Simulation summary

Compound & Space group & Functional & Remark & E_mix (ref. WO3 and WS3, both P6/mmm) [meV per atom] \\
\hline
hexagonal WS2O & P6/mmm, No. 191 & PET-MAD-S 1.6 (machine-learned potential) & doubtful: the cell and its end members may not have kept one structure & -2.759 \\